Q: What does BEEF-vdW give for the (010) face of monoclinic potassium tetrafluoromanganate(III) (KMnF4) (P21/c) (7.7-Å-thick slab)?
A: The electron affinity is 4.12 eV.